Simulation summary

Compound & Symmetry & Case & Method & Remark & Result \\
\hline
YScAlN3 & C2/c & - & r²SCAN & - & bulk modulus 194 GPa \\
ScAlSe3 & P3m1 & Pb substituting for Al, 1 in 7 & LAK & doubtful: it includes the strain energy of another functional's geometry & substitution energy 2.0 eV \\
ordered SnS0.5Se0.5 & Amm2 & freestanding sheet, 1L & rev-vdW-DF2 & doubtful & E_vac − E_CBM 3.5 eV \\
tetragonal PbVO3 & - & point defect Vac_O^{0} (1-fold site), 30 atoms per supercell & GGA-PBEsol & - & average DOS within approximately ±0.4 eV of the Fermi level 0.411 states/eV per atom; degree of spin polarisation around EF 83.37 %; total magnetization of the cell 7.827 Bohr magnetons \\
FeMn & Pm-3m & - & MS2 & doubtful: it includes the strain energy of another functional's geometry & heat of formation 0.4 eV atom⁻¹ \\
NbMoAl10 & R-3 & point defect Ga_Al (next to 9 Al and 3 Mo), 1 of 40 replaced & GGA-PBE & - & lattice parameter a 5.006 Å; lattice parameter c 26.45 Å; doped-site bond distance d_avg, averaged over the 12 nearest neighbours 2.833 Å; volumetric strain based on volume per atom 0.082 % \\
TiSnSi8C10 & Pm & - & GFN1-xTB (tight binding) & doubtful & effective mass of electrons 4.70 mₑ \\
TiGe2O6 & C2 & - & r²SCAN & - & average bond length from Ti to its 4 closest atoms 1.814 Å; average bond length from Ge to its 4 closest atoms 1.749 Å \\